| Compound | Space group | Case | Theory | Remark | Result |
|---|---|---|---|---|---|
| Ti13Pt19N6 | Pm-3m | (210) surface | r²SCAN | - | surface energy per unit area 2.04 J/m^2 |
| La2Ti3O9 | P2/m | - | HSE06 | - | theoretical band-gap energy 3.32 eV |
| Sr$_{7}$BeTa$_{32}$O$_{88}$ | P1 | - | r²SCAN | - | magnetization M 0.00 μ_B/atom |
| Th$_{16}$Au$_{17}$In$_{15}$ | I$\bar{4}$3m | - | r²SCAN | - | atomic volume 27.2 Å³/atom |
| NaGeSi$_{2}$As$_{3}$ | P6$_{3}$/m | - | r2SCAN+rVV10 | - | density 3.22 g/cc; energy above the convex hull of competing phases 29 meV atom⁻¹; crystal binding energy relative to isolated atoms 3.64 eV per atom |
| LiGdHg$_{6}$Cd$_{4}$Te$_{4}$Se$_{8}$ | P1 | (1$\bar{1}$0) face | r2SCAN+rVV10 | - | surface energy per unit area 0.31 J/m^2 |
| ZrNbRu$_{2}$ | Fm$\bar{3}$m | - | r²SCAN | - | theoretical band-gap energy 0.00 eV |
| Ba$_{3}$MgSi$_{2}$O$_{8}$ | P$\bar{3}$m1 | (11$\bar{2}$0) face | r²SCAN | - | ionization energy 5.66 eV |
| lithium teflate | P1 | - | r²SCAN | - | incompressibility 17 GPa |
| Al$_{2}$ZrO$_{5}$ | Cmcm | - | r²SCAN | - | E$_{form}$ -3.38 eV per atom |
| Nb$_{4}$O$_{9}$(O$_{2}$) | P1 | - | DD-r2SCANH with spin-orbit coupling | - | DD-r²SCANH direct–fundamental gap difference E$_{g}$,dir − E$_{g}$ 0.16 eV |
| YZr$_{2}$ | P6/mmm | - | r²SCAN | - | incompressibility 73 GPa |
| PrClF$_{2}$ | Pnma | - | r2SCAN+rVV10 | 4f moments left out | magnetization M 0.00 μ_B/atom |
| V$_{2}$Te | Pmmn | - | r²SCAN | - | magnetization M 0.00 μ_B/atom |
| Zr16O7N17 | P1 | (-311) surface | r²SCAN | - | surface energy per unit area 1.36 J/m^2 |
| BaZr$_{4}$Tc$_{3}$Sb | Cmmm | - | r²SCAN | - | atomic volume 24.4 Å³/atom |
| Sb10F29 | Cm | - | HSE06 | - | theoretical minimum direct band gap 3.28 eV; theoretical band gap including spin-orbit coupling 3.22 eV |
| GeSiS$_{3}$ | P2$_{1}$/c | - | r2SCAN+rVV10 | - | density 2.83 g/cc; energy above the convex hull of competing phases 26 meV atom⁻¹; crystal binding energy relative to isolated atoms 4.15 eV per atom |
| Mg$_{2}$RhHfTaO$_{8}$ | C2 | - | HSE06 | - | atomic volume 11.8 Å³/atom |
| CsRb$_{2}$CaH$_{5}$ | Immm | - | an estimate of Ce³⁺'s light (r2SCAN+U ΔSCF and a learned potential's force constants) | - | estimated ΔE$_{Stokes}$(Ce³⁺) 0.30 eV; predicted full width at half maximum of each of the two Ce³⁺ emission sub-bands at 300 K 321 meV |
| NaSi | C2/c | (100) surface | r2SCAN+rVV10 | - | χ (semilocal DFT) 1.83 eV; ionization potential (semilocal DFT) 3.25 eV |
| TlHgInTe$_{4}$ | I$\bar{4}$ | - | HSE06 | - | theoretical minimum direct band gap 0.73 eV |
| CuHf$_{3}$V$_{8}$O$_{24}$ | P$\bar{1}$ | - | HSE06 | - | energy above the convex hull of competing phases 48 meV atom⁻¹ |
| strontium bismuth titanate | Cmc2$_{1}$ | - | r²SCAN | - | magnetization M 0.00 μ_B/atom |